Ca2N3PSnZr (Pm, monoclinic); HSE (remark: doubtful: it includes the strain energy of another functional's geometry); E_mix (ref. Ca2ZrSnN4 and Ca2ZrSnP4, both P2/m) 181.1 meV per atom